Calculated properties

1. elemental rhodium [Fm$\bar{3}$m, no. 225], freestanding 1.76 nm thick membrane with (111) surface orientation, made, 8 atomic layers, with 8 N atoms/nm² adsorbed in an ordered layer on the top face: PBEsol on rescaled r²SCAN geometries (remark: not checked against measurements; for the clean film: the relaxation wasn't fully converged) adsorption energy per N atom (against ½ N2, negative if bound, without zero-point energy) -0.18 eV